A Zn atom (bonded to 4 O; 3.97 Å from the defect) at interstitial H (charge -1; as H on metal; nearest metals Zn at 1.7 Å, In at 1.9 Å, Zn at 2.9 Å, In at 2.9 Å and In at 3.4 Å) in amorphous InGaZnO₄ with a low mass density of 5.53 g cm⁻³ was studied in r²SCAN (remark: such values missed their lab check; a learned potential made the glass; usually not the lowest form at this charge), where its ⁶⁷Zn C_Q equals -21.9 MHz and its electric field gradient asymmetry parameter equals 0.80.
the gas-phase dissociation GeEtCl → GeCl + C2H5 was studied in CCSD(T)//ωB97X-D3(BJ) (remark: not checked against measurements), where its BDE at 0 K equals 2.57 eV.
the reaction TaCp(NH)(CO)2* → TaCp(NH)(CO)* + CO* on N-terminated ε-TaN(10-11) was studied in RPBE//rev-vdW-DF2, where its activation energy (Ea) relative to the adsorbed reactant state equals 0.36 eV.
2H-MoS₂ (monolayer, free-standing), defect: V_Mo was studied in dielectric-dependent range-separated hybrid r²SCAN, where its thermodynamically stable charge state with the Fermi level at mid-gap equals 0.00 e, its maximum stable defect charge q_max equals 1 e and its most negative stable charge state equals -2 e.
A Zrᵢ center in Si (charge +1, spin 3/2, about Td symmetry, nucleus: Si with 4 Si at 2.34 to 2.47 Å and 1 Zr at 2.81 Å, 2.81 Å from the atom with the most spin, mean of 6 alike) was studied in DD-PBE0 on HSE06 geometries, where its net unpaired spin inside the atomic Voronoi polyhedron equals 0.142 electrons.
Within RPBE//rev-vdW-DF2, the reaction cyclo[C(C)CCCCHCH]* → CC(C)CHCHCC* on Ru(10-15) (remark: not checked against measurements) is found to have an energy of reaction with all species adsorbed separately of -0.85 eV.
Within GGA-PBEsol, CaNiN (P42/mmc) (r2SCAN structure) is found to have a ballistic conductance per unit area across the (001) plane of 0.0709 ×10¹⁵ S/m², a ballistic conductance per unit area across the (100) plane of 0.601 ×10¹⁵ S/m², a ballistic conductance per unit area across the (110) plane of 0.726 ×10¹⁵ S/m², a ballistic conductance per unit area across the (101) plane of 0.539 ×10¹⁵ S/m² and a ballistic conductance per unit area across the (111) plane of 0.685 ×10¹⁵ S/m².
Within ωB97X-D3(BJ), gaseous SnMe(OMe)3 (name: trimethoxo(methyl)tin) is found to have a Hirshfeld atomic charge of Sn of 0.74 e, a Hirshfeld charge of the methyl ligand of -0.01 e and a Hirshfeld charge per OMe ligand of -0.24 e.
Within r²SCAN+rVV10 on r²SCAN geometries, one impact of a neutral 15 eV Ar atom on fluorinated monoclinic HfO2(-111), with 18.3 F per nm² (incident along the normal, aimed at a point 0.1 Å from the middle of the widest gap between the top atoms, on a line that passes 1.73 Å from F 1.0 Å above the top and 1.85 Å from F 0.3 Å above the top, slab at 0 K, at the moment of the greatest force on the projectile) (remark: not checked against measurements; one trajectory, not a mean) is found to have a potential energy with respect to the substrate at rest and the projectile at infinite separation of 10.55 eV.
Within ωB97X-D3(BJ), gaseous GeMe3(OtBu)⁺ (doublet, cation of: (tert-butoxy)trimethylgermane) is found to have a ZPE correction of 6.422 eV.
Within r²SCAN+rVV10, Ge(100)-p(2×2) + 4.7 HBr/nm², adsorbed on the bare buckled-dimer surface (in-plane supercell area: 1.28 nm2) (remark: a rebuilt layer, which a real surface needn't reach; from a provisional projection) is found to have an average Br–Ge ICOHP of added Br bonded to 1 Ge of -5.79 eV and an ICOBI bond index of the Br–Ge bonds, averaged over added Br with Ge coordination number 1 of 0.92.
N on Si's site in β-Si3N4 (P63/m) (charge +2, spin 1/2, about Cs symmetry, nucleus: Si with 4 N at 1.73 to 1.75 Å, 3.35 Å from the atom with the most spin, mean of 2 alike) was studied in DD-PBE0 on HSE06 geometries, where its net unpaired spin inside the atomic Voronoi polyhedron equals 0.000 electrons.